Computed values

Q: What does r²SCAN give for an O atom (bonded to 1 Ga and 2 Zn; 3.07 Å from the defect) at an O vacancy holding two H (charge +2; as one H on metal and a hydroxyl; the missing O was bonded to 1 Ga and 3 Zn; nearest metals Ga at 1.8 Å, Zn at 2.1 Å, Zn at 2.3 Å, Zn at 2.8 Å and Zn at 3.3 Å) in a-InGaZnO (In:Ga:Zn = 1:3:6) (remark: such values missed their lab check; a learned potential made the glass; the structure isn't a minimum in HSE06)?
A: The quadrupole coupling C_Q of ¹⁷O is 4.16 MHz and the field-gradient asymmetry η is 0.04.

Task: estimate the HSE06 on r2SCAN+rVV10 geometries result for layered hexagonal AlN alloyed with Ca and Hf (4.17% and 4.17% of the cation sublattice, respectively), flat layers imposed (σ = 0, single SQS configuration, Al₄₄Ca₂Hf₂N₄₈) (remark: not checked against measurements).
Answer: energy relative to the wurtzite phase 195.4 meV per formula unit

Q: What does GGA-PBEsol give for the band of the bend of OH bonded to two Ga (the 6th highest in wavenumber of 6 such; 2 modes per cell) on hydroxylated (010) face of β-phase Ga₂O₃ with singly coordinated OH at 5.8 nm⁻² and bridging OH at 5.8 nm⁻² (cell area 1.4 nm²) (remark: such values missed their lab check in r2SCAN+rVV10)?
A: The harmonic wavenumber (intensity-weighted mean) is 817 cm-1.

Task: estimate the RPBE//rev-vdW-DF2 result for NH₃* decomposition to NH₂* and H* on the (111) face of iridium carrying 3.1 acetylacetonate groups per square nanometer (1.61 nm² cell, acac: acetylacetonate) (remark: the layer has a lower arrangement that the search missed; the layer rearranges into a lower form than its reference; the search may have missed a lower arrangement of the layer; the clean surface's cell may differ in width).
Answer: energy of the transition state less that on the clean surface, both relative to the gas 0.83 eV

Task: estimate the ωB97M-V//r2SCAN+rVV10 result for RuCp2 adsorbed on bare rutile TiO2(110) (coverage 0.87 × 10¹⁴ cm⁻², molecular state) (remark: not checked against measurements; depends on the slab's thickness).
Answer: adsorption energy (negative if bound) -0.94 eV

Task: estimate the HSE06 on r2SCAN+rVV10 geometries result for Zn/Si co-doped rocksalt AlN with 8.33% Zn and 8.33% Si on the cation sites (σ = 0, single SQS configuration, Al₄₀Zn₄Si₄N₄₈) (remark: not checked against measurements).
Answer: highest filled level relative to the wurtzite phase's (aligned at the anions) 0.35 eV and lowest empty level relative to the wurtzite phase's (aligned at the anions) 0.55 eV

Task: estimate the rev-vdW-DF2 result for SiMe3(OMe) adsorbed on bare NiAl(110) (coverage 1.08 × 10¹⁴ cm⁻², molecular state) (remark: the same calculation in r2SCAN+rVV10 missed its lab check).
Answer: adsorption energy (negative if bound) -0.66 eV

Q: What does HSE06 on r2SCAN geometries give for an O atom (bonded to 2 In and 1 Ga; 3.39 Å from the defect) at interstitial H (charge -1; as a hydroxyl; nearest metals Zn at 2.4 Å, Ga at 2.5 Å, In at 2.5 Å, In at 3.0 Å and Ga at 3.2 Å) in a-InGaZnO (In:Ga:Zn = 2:2:1) (remark: such values missed their lab check; a learned potential made the glass; it may ionize in a larger cell; metals trap two of the electrons, and in HSE06 such forms are almost never as stable as charge +1)?
A: The quadrupole coupling C_Q of ¹⁷O is 5.61 MHz.

Q: What does HSE06-D3(BJ)//r2SCAN+rVV10 give for the ligand transfer Cl* + Sn(acac)2 → acac* + SnCl(acac), which hands acac to a top Mg atom (originally bonded to 5 Cl) on MgCl₂ (101̄4) (1.56 nm² surface cell) (remark: r2SCAN+rVV10 missed its lab check on barriers; a lower path may exist)?
A: The activation barrier (from the adsorbed state) is 0.55 eV, the transition-state energy (relative to the separated reactants) is -1.24 eV, the reverse barrier (from an intermediate) is 0.41 eV and the overall barrier (largest rise from any state to a later one, desorption included) is 1.13 eV.

Q: What does B3LYP-D4/C-PCM give for the fifth intermediate in the aqueous cleavage of the Si-N bond of Si(NH2)2F-NH2 (a cluster model of silicon nitride) by water (helped by H3PO4) (3 further explicit waters, etchant at 1 mol/L, associative path; at this point: adduct)?
A: The Si-N distance (bond to the leaving group) is 1.949 Å.

Task: estimate the HSE06 ΔSCF on r2SCAN geometries result for a Ga atom (neighbours O at 1.78, 1.85 and 1.87 Å; H at 1.63 Å; nearest metal Zn at 2.87 Å; 1.63 Å from the defect) at an O vacancy holding one H (charge +1; as H on metal; the missing O was bonded to 2 In, 1 Ga and 1 Zn; nearest metals Ga at 1.7 Å, In at 2.4 Å, Zn at 2.6 Å, In at 2.8 Å and Zn at 3.2 Å) in a-InGaZnO₄ (remark: not checked against measurements; a learned potential made the glass; without the cell's charged background, about 0.2 eV higher per unit of positive charge).
Answer: core-level Ga 2p binding-energy shift (relative to its element's mean in the defect-free film) 0.18 eV

Q: What does r2SCAN+SOC + Boltzmann transport with a constant mean free path give for tetragonal CaPb in P4/mmm, #123 (after r2SCAN structural relaxation) (remark: not checked against measurements; the lattice has imaginary phonons at 295 K in one or more functionals)?
A: The transverse orbital magnetoresistance Δρ/ρ (averaged over three axes, with field times mean free path at 100 T nm) is 0.64 %, the transverse orbital magnetoresistance Δρ/ρ (averaged over three axes, with field times mean free path at 1000 T nm) is 21 %, the longitudinal orbital magnetoresistance Δρ/ρ (averaged over three axes, with field times mean free path at 100 T nm) is 0.22 % and the longitudinal orbital magnetoresistance Δρ/ρ (averaged over three axes, with field times mean free path at 1000 T nm) is 8.7 %.

Task: estimate the r2SCAN+rVV10 on rev-vdW-DF2 geometries result for an ordered monolayer of the carboxylic acid C3H6O2 (R-COOH → RCOO* + H*, R = ethyl, H* on a surface anion) on bare α-Al₂O₃(0001) slab (5.11 molecules/nm², 1 per cell) (remark: this kind of calculation missed its lab check; such changes were mostly too negative).
Answer: change in work function on coating (the step in the vacuum level, with no band bending) -0.54 eV

Task: estimate the HSE result for an N vacancy with added F near the interface of SiO2 on the polar faces of GaN (1.3 Å from the SiO₂/Ga-face GaN(0001) interface (interface 1), on the GaN side) (remark: one site in one model; the defect moves or rebonds away from this site; includes a wider rearrangement of the stack; its rebonding leaves an atom further out short of a bond; its depth differs with its charge; an unsure charge correction; not checked against measurements).
Answer: binding energy (positive if bound) relative to interstitial F 4.9 Å into the GaN (Fermi level at the VBM of GaN) -0.03 eV

Task: estimate the HSE result for a nearest-neighbor v_Ge–Sb_Ge pair in diamond-cubic Ge in Fd3̄m, #227 (spin-polarized, total moment 1 μB at charge state -2 and 0 μB at charge state -3) (remark: less sure for a partly filled level; depends on the cell's size; such barriers missed their lab check, and real ones can be far lower).
Answer: classical capture barrier from the configuration-coordinate curves (electron capture at charge -2) 0.12 eV, Marcus capture barrier (electron capture at charge -2) 0.20 eV and Marcus capture barrier (hole capture at charge -3) 1.43 eV

Q: What does r2SCAN+rVV10 give for a free-standing fluorite (Fm-3m) CeO₂(111) slab with 5 cation layers (pristine surface) (remark: not checked against measurements)?
A: The mean bond length of O bound to 3 cations (at the surface) is 2.34 Å and the mean bond length of O bound to 4 cations (at the surface) is 2.34 Å.

Q: What does scalar-relativistic Hartree-Fock give for an isolated pair of neutral Al and Cr atoms (lowest electronic state found, classical scattering by the repulsive part of the potential, by centre-of-mass energy) (remark: not checked against measurements)?
A: The momentum-transfer cross section (at 100 eV) is 3.12 Å², the momentum-transfer cross section (at 300 eV) is 1.77 Å², the momentum-transfer cross section (at 1000 eV) is 0.786 Å² and the momentum-transfer cross section (at 3000 eV) is 0.354 Å².

Q: What does transition-state theory on r2SCAN+rVV10 give for the reaction O-H* + Ru(EtCp)2 → O-Ru(EtCp)* + EtCpH (Ru(EtCp)2 = bis(ethylcyclopentadienyl)ruthenium) at a full inhibitor layer of dichlorodimethylsilane (bound by SiMe2Cl2 + H* → SiC2H6Cl* + HCl; 2.8 per nm²) on amorphous SiO₂ with 4.1 OH per 100 Å² of surface (lateral cell area 1.45 nm², under 10 Pa of gas) (remark: not checked against measurements; one patch of a glass that a learned potential made; the slab has a lower form; with estimated vibrations)?
A: The Arrhenius activation energy of the reaction from the adsorbed state (250 °C) is 2.31 eV, the log10 of the prefactor of the reaction from the adsorbed state in s⁻¹ (250 °C) is 11.1, the log10 of the rate constant of the reaction from the adsorbed state in s⁻¹ (250 °C) is -11.1, the log10 of the reverse rate constant in s⁻¹ (250 °C) is 9.4, the Arrhenius activation energy of desorption of the gaseous product (250 °C) is 0.74 eV and the log10 of the prefactor of desorption of the gaseous product in s⁻¹ (250 °C) is 17.7.

Q: What does ωB97M-V//ωB97X-D3(BJ) give for the gas-phase dissociative electron attachment e⁻ + SiH(OEt)2 → SiH(OEt)⁻ + OEt (remark: not checked against measurements; a structure keeps a stray imaginary mode)?
A: The thermochemical threshold energy at 0 K is 2.84 eV.

Task: estimate the optB88-vdW//rev-vdW-DF2 result for the decomposition of surface-bound SiH₃CH₃ to surface-bound CH₃ and SiH₃ on silicon-terminated tetragonal WSi₂(112) (remark: the same calculation in rev-vdW-DF2 missed its lab check).
Answer: activation barrier from the adsorbed reactant 1.32 eV and energy of the transition state relative to the gas-phase reactant 0.95 eV

Task: estimate the harmonic transition-state theory on RPBE//rev-vdW-DF2 result for the elementary step CH₃C(CH)OH* + * → CH₂C(CH)OH* + H* on Ru(0001).
Answer: log10 of the forward rate constant in s⁻¹ (200 °C) 7.1, log10 of the forward rate constant in s⁻¹ (300 °C) 8.2, log10 of the forward rate constant in s⁻¹ (400 °C) 9.0 and log10 of the backward rate constant in s⁻¹ (300 °C, per site at unit coverages) 6.4

Q: What does r²SCAN give for Fe_Hf in m-HfO₂ (spin-polarized, total moment 6 μB at charge state +2 and 5 μB at charge state +1) (remark: the same atoms are lower as another defect; the spin is unsure; one charge would lose its carrier to a band; from an extrapolated curve; such values missed their lab check)?
A: The relaxation energy (charge +2, from the geometry of charge +1) is 0.53 eV and the Huang Rhys factor (charge +2, from the geometry of charge +1) is 15.

Task: estimate the ωB97X-D3(BJ) result for gaseous Fe(CO)3(SMe2)⁺ (doublet, cation of: tricarbonyl(dimethyl sulfide)iron) (remark: a ground state's spin is unsure).
Answer: Hirshfeld charge on the Fe atom 0.12 e, least positive Hirshfeld charge on one carbonyl ligand 0.14 e, most positive Hirshfeld charge on one carbonyl ligand 0.16 e, Hirshfeld charge on the dimethyl sulfide ligand 0.43 e, Hirshfeld spin population on the Fe atom 1.09 and lowest Hirshfeld spin population on one carbonyl ligand -0.04

Task: estimate the r2SCAN+rVV10//rev-vdW-DF2 result for Al(N(CH3)2)2F adsorbed on Al-terminated Al3Ti(110) (remark: the same calculation in rev-vdW-DF2 missed its lab check).
Answer: adsorption energy (negative if bound) -3.08 eV and formation energy (against Al(s), CH4(g), NH3(g), HF(g) and H2(g)) -0.64 eV

Q: What does ωB97M(2)//PBE0-D3(BJ) give for gaseous MoBr3?
A: The energy of the broken-symmetry doublet relative to the quartet is 66.6 kJ/mol.

Q: What does ωB97X-D3(BJ) give for the transition state of the gas-phase silylation NbF5 + SiH2Cl2 → Nb(SiHCl2)F4 + HF (singlet path)?
A: The Nb-F distance (breaking bond) is 2.20 Å, the Nb-F Mayer bond order (breaking bond) is 0.40, the H-Si distance (breaking bond) is 1.87 Å, the H-Si Mayer bond order (breaking bond) is 0.30, the Nb-Si distance (forming bond) is 2.80 Å and the Nb-Si Mayer bond order (forming bond) is 0.56.

Q: What does a collision-limit estimate on ωB97M-V//PBE0-D3(BJ) give for the gas-phase reaction WCl4(OH)2 → WCl4(OH) + OH (remark: not checked against measurements)?
A: The log10 of an upper bound on the high-pressure rate constant in s⁻¹ (200 °C) is -11.0, the log10 of an upper bound on the high-pressure rate constant in s⁻¹ (300 °C) is -5.8 and the log10 of an upper bound on the high-pressure rate constant in s⁻¹ (400 °C) is -2.2.

Q: What does r2SCAN+rVV10 give for lone Ta atom on a substrate-free pristine 1T-SnS₂ single layer (remark: this method missed its lab check; may not be converged; a lower state that displaces an atom of the sheet isn't counted)?
A: The binding energy (at its deepest site, against the free atom, positive if bound) is 8.96 eV and the energy relative to bulk Ta (at its deepest site) is -0.65 eV.

Task: estimate the transition-state theory on ωB97M-V//r2SCAN+rVV10 result for the reaction N-H* + HfCl4 → N-HfCl3* + HCl at a full inhibitor layer of hexafluoroacetylacetone (enol) (bound by Hhfac + NH2* → C5HO2F6* + NH3; 1.7 per nm²), less one molecule per cell, on a-Si₃N₄ slab terminated by NH₂ (4.3 nm⁻²) and NH (4.3 nm⁻²) (lateral cell area 1.16 nm², under 10 Pa of gas) (remark: not checked against measurements; an unconfirmed saddle; its edge-sharing tetrahedra may be unusually reactive; one patch of a glass that a learned potential made; the slab has a lower form; with estimated vibrations).
Answer: log10 of the net rate per site in s⁻¹, ignoring competing reactions (150 °C) -3.3, log10 of the net rate per site in s⁻¹, ignoring competing reactions (250 °C) 0.0 and log10 of the net rate per site in s⁻¹, ignoring competing reactions (350 °C) 2.2

Q: What does DD-RSH-CAM give for B_Sc in C-type Sc₂O₃ (24d site, 6-fold O coordination, mean distance 2.12 Å)?
A: The distance from the B atom to its nearest neighbour, O (charge 0) is 1.40 Å, the displacement of the B atom from the lattice site (charge 0) is 1.02 Å, the distance from the B atom to its nearest neighbour, O (charge -2) is 1.38 Å and the displacement of the B atom from the lattice site (charge -2) is 1.54 Å.

Q: What does scalar-relativistic r2SCAN give for an isolated Br⁰–Y⁰ atom pair (lowest electronic state identified)?
A: The highest occupied orbital energy (2.2 Å apart) is -3.92 eV.

Q: What does HSE06 on r2SCAN+rVV10 geometries give for rock-salt Al₀.₈₃Sc₀.₁₇N doped with 16.7 at.% Gd (cation basis) (σ = 0, single SQS configuration, Al₃₂Sc₈Gd₈N₄₈) (remark: not checked against measurements; 4f levels left out)?
A: The highest filled level relative to the wurtzite phase's (aligned at the anions) is 0.94 eV and the lowest empty level relative to the wurtzite phase's (aligned at the anions) is -1.01 eV.